Simulation summary

Ba₂LaTaO₆ [R3̄]; vdW-DF-C09; E_form: -3.42 eV/atom
GdZnSi [P-6m2]; MACE-MPA-0 (machine-learned potential); E_form: -0.64 eV/atom